## OH-terminated m-HfO2(-111) (terminal OH: 2.3 nm⁻², bridging OH: 2.3 nm⁻²), C atom (bonded to 2 H, N and C; one of 8 alike) of intact adsorbed Hf(NEt2)4, θ = 0.57 nm⁻²
PBEsol ΔSCF on r²SCAN+rVV10 geometries results
remark: its lab check passed, but had no case like this; at best metastable, as a reacted form is lower
binding energy Eb of the carbon 1s level with respect to the vacuum level of the surface without adsorbates (calibrated to one measured line): 290.21 eV

## restructured α-cristobalite-phase SiO2(101) with NH2 present, after adsorbing 2.5 HCl per square nanometre, lateral cell area of 1.63 nm²
rev-vdW-DF2//r²SCAN+rVV10 results
remark: the surface is metastable, as it has a lower form
surface-modification-induced change in vacuum level relative to the electrostatic potential at the slab center: 1.28 eV

## reaction Cu(hfac)(vtms)* → Cu(CF3C(O)CC(CF3)O)(vtms)* + H* on Al-terminated θ-CuAl2(001) precovered with 13.7 H per nm², 1.83 nm² cell, hfac: hexafluoroacetylacetonate, vtms: vinyltrimethylsilane, SiC5H12
r²SCAN+rVV10//rev-vdW-DF2 results
remark: the same calculation in rev-vdW-DF2 missed its lab check on clean surfaces' barriers; the surface itself rearranges; the layer rearranges into a higher form than its reference, and a lower one may exist; it may split as it lands; the barrier may be far too high, as the path may not begin at the reactant's lowest pose; may include a further rebuilding of the surface
Ea from the adsorbed reactant: 3.35 eV

## Ni(CH2CHCH2)Cp + SiH(CH3)3 → NiHCp + Si(CH2CHCH2)(CH3)3 (ligand exchange, gas phase)
transition-state theory with Eckart tunneling on ωB97M-V//ωB97X-D3(BJ) results
remark: not checked against measurements; part of the path wasn't followed, so the barrier may be higher; needs a change of spin, so may be far slower
log10 of the ratio of the singlet-path reaction rate to the collision rate at 100 °C in the high-pressure limit: -20.2
log10 of the ratio of the singlet-path reaction rate to the collision rate at 200 °C in the high-pressure limit: -17.2
log10 of the ratio of the singlet-path reaction rate to the collision rate at 300 °C in the high-pressure limit: -15.2
log10 of the ratio of the singlet-path reaction rate to the collision rate at 400 °C in the high-pressure limit: -13.8

## Si(110) surface covered with adsorbed hydrogen, reaction H* + H* → H2(g) (recombinative desorption) at two top atoms that face each other across a trough (Ge-H and Ge-H), 1.25 nm² slab cell
HSE06-D3(BJ)//r²SCAN+rVV10 results
remark: not checked against measurements
energy change of reaction, final state = separated products: 1.80 eV
reaction energy to the adsorbed products, before desorption: 1.76 eV
ΔE_des of the gaseous product: 0.05 eV

## amorphous phase of GeO2, reaction Ge-O + HCl → Ge-Cl + H-O of one molecule with one Ge-O bond, a single typical 1.75 Å bond between the attacked Ge (bound to 4 O) and the leaving O (bound to 2 Ge, bond angle 126°)
rev-vdW-DF2 on r²SCAN+rVV10 geometries results
remark: barely checked against measurements; a learned potential made the glass; probably about 0.2 eV too low, to judge by coupled cluster on molecules; the highest of 2 saddles
TS energy (relative to the isolated molecule and bare glass): 0.65 eV
E_act with respect to the molecule's most favorable state next to the bond: 0.90 eV

## clean Si(111)(2×2) with adatoms, band of the symmetric Ge-H stretch of GeH3 bonded to Si (2 modes per cell) at the reacting site after the step Ge2H6(g) → GeH3* + GeH3* (at an adatom and the nearest rest atom (bare Si and bare Si)), lateral cell size 1.5 nm²
r²SCAN+rVV10 results
remark: not checked against measurements; the product may have lower forms
per-cell infrared absorption intensity for light polarized normal to the surface: 82 km/mol

## cubic diamond (carbon), (N_C + Va_C) complex, charge 0, spin 1/2, about Cs symmetry, nucleus: C with 3 C at 1.49 to 1.51 Å, with the most spin, mean of 2 alike
HSE06 results
remark: may be spin-contaminated
smallest-magnitude principal component of the carbon-13 HFC tensor: 152 MHz
middle principal component of the carbon-13 HFC tensor (ordered by magnitude): 153 MHz
largest-magnitude principal value of the ¹³C hyperfine tensor: 353 MHz
core spin-polarisation contribution to the ¹³C Fermi contact term: -76.6 MHz

## 3C-silicon carbide, point defect Mg_Si, 3C polytype, charge 0, spin 1, about C3v symmetry, nucleus: Si with 4 C at 1.86 to 1.89 Å, 1.86 Å from the atom with the most spin, mean of 6 alike
DD-PBE0 on HSE06 geometries results
remark: the isotropic part lacks core polarization
isotropic HFCC of ²⁹Si: 9.84 MHz
anisotropic part b of the silicon-29 hyperfine interaction (where A∥ = a + 2b): -0.61 MHz

## *NH3 → *NH2 + *H on CH2CHCH2*-precovered Ru(0001), 2.9 CH2CHCH2* nm⁻², simulation cell of 1.02 nm² in the surface plane
optB88-vdW//rev-vdW-DF2 results
remark: not checked against measurements
reaction energy with each species adsorbed separately: -0.37 eV

## a shorted capacitor of polar (Pca21) HfO2 (001) between Mo(110) electrodes, 8 cation planes thick, bcc Mo strained to fit the film, abrupt single-domain model, polarization counted from cubic fluorite, with 1/2 O added and 1/2 H added for each outermost cation at its top interface, at the top electrode
r²SCAN+rVV10 results
remark: this method missed its lab check; includes any change in the interface's bonding
ferroelectric modulation of the electron barrier height (polarisation away from minus towards the electrode): 0.24 eV
effective electrode screening length (λ_eff): 0.019 Å

## La-doped tetragonal (P42/nmc) HfO2 with La on 6.25% of cation sites and compensating vacancies on 1.56% of O sites, in-plane cell vectors of the polar phase's (111) plane scaled by +3% biaxial strain, own orientation of lowest energy, one special quasi-random Hf30La2O63 cell
LDA results
remark: the same calculation in r2SCAN+rVV10 missed its lab check; the tetragonal cell is distorted, and is tetragonal only on average; linear only in small fields
εr^S (static, mean): 29.0
static permittivity normal to the film at fixed strain, with its fourfold axis at about 55° to the film's normal: 23.6
lowest principal static dielectric constant at constant strain: 21.8
second-largest principal static permittivity at constant strain: 27.7
largest eigenvalue of the static dielectric tensor at fixed strain: 37.6

## uncharged 180° domain wall in an NbOI2-type monolayer of NbOF2, started within a pair of chains, two walls per 4 cells
PBEsol results
remark: not checked against measurements; the wall may be at a saddle, and functionals differ widely
domain wall energy (negative if stripe domains are favored): -1.79 meV/Å
wDW from the steepest inter-row gradient: 2.5 Å
ratio of the peak polar displacement between domain walls to that of the monodomain layer: 1.09

## an O vacancy with added 2 H near the interface of monoclinic HfO2(001) on amorphous SiO2, 0.7 Å into the monoclinic HfO2 from interface 1
HSE06 results
remark: one site in one model
total spin magnetic moment (q = -1): 1 Bohr magnetons
largest Hirshfeld-projected spin on any one atom, an Hf atom, charge state -1: 0.38 Bohr magnetons

## interstitial hydrogen near the interface between amorphous HfO2 and the underlying amorphous Al2O3, site in a-HfO2 at 2.7 Å from interface no. 1, bound to 1 O in the +1 state and to 2 Hf in the -1 state
TASK results
remark: one site in one model; a metastable level in HSE06; includes a wider rearrangement of the stack; the H stays a proton, with its electrons on the stack's own atoms; its depth differs with its charge; the same calculation in HSE06 missed its lab check
thermodynamic transition level ε(+1/0) relative to the valence band maximum of amorphous HfO2: 4.66 eV

## reaction C6H6* → cyclo[CCHCHCHCHCH]* + H* on Si-terminated Mo3Si(110) precovered with 17.7 Si per nm², simulation cell of 1.35 nm² in the surface plane
optB88-vdW//rev-vdW-DF2 results
remark: the same calculation in rev-vdW-DF2 missed its lab check on clean surfaces' barriers; the search may have missed a lower arrangement of the layer
Ea from the adsorbed reactant: 1.20 eV
transition-state energy relative to the gas-phase reactant: 0.45 eV
transition-state energy relative to that on the clean surface, both referenced to the gas phase: -0.03 eV